Simulation summary

## sodium gallium telluride (NaGaTe2) [I4/mcm]
HSEsol results
calculated direct band gap: 1.00 eV
calculated band gap including spin-orbit coupling: 0.72 eV
density: 5.19 g/cm3
decomposition energy ΔE_d (compound minus competing phases): -8 meV per atom

## intermetallic La5Ga2Bi (112) surface [I4/mcm]
r²SCAN+rVV10 results
specific surface energy: 0.99 J m-2

## Sm8RhPd7Sb16 [I-4m2]
DFT-r2SCAN results
mean atomic volume: 24.2 Å³/atom

## rubidium silver antimonide (RbAgSb2) [Cmcm], NM calculation
r²SCAN+rVV10 results
mean atomic volume: 30.7 Å³/atom